low-density amorphous InGaZnO$_4$ (5.53 g/cm³), O atom (bonded to 2 Ga and 1 Zn; 3.50 Å from the defect) at an O vacancy holding two H (charge 0; as two H on metals; the missing O was bonded to 3 In and 1 Ga; nearest metals Ga at 1.9 Å, In at 2.3 Å, In at 2.4 Å, In at 2.8 Å and In at 3.6 Å) by r2SCAN (remark: not checked against measurements; a learned potential made the glass; includes a lasting rearrangement of the glass; with the core hole its sign may differ) → initial-state O 1s binding-energy shift (relative to its element's mean in the defect-free film) 0.20 eV, initial-state O 1s binding-energy shift (relative to the same atom without the defect) -0.07 eV
a-In–Ga–Zn–O with cation ratio In:Ga:Zn = 4:2:3, O atom (bonded to 2 In and 1 Ga; 2.70 Å from the defect) at interstitial H (charge -1; as a hydroxyl; nearest metals In at 2.6 Å, In at 2.7 Å, In at 2.8 Å, In at 2.8 Å and Zn at 3.1 Å) by r2SCAN (remark: not checked against measurements; a learned potential made the glass; it may ionize in a larger cell; metals trap two of the electrons, and in HSE06 such forms are almost never as stable as charge +1; includes a lasting rearrangement of the glass; without the cell's charged background, about 0.2 eV higher per unit of positive charge; with the core hole its sign may differ) → initial-state O 1s binding-energy shift (relative to its element's mean in the defect-free film) -0.37 eV, initial-state O 1s binding-energy shift (relative to the same atom without the defect) -0.35 eV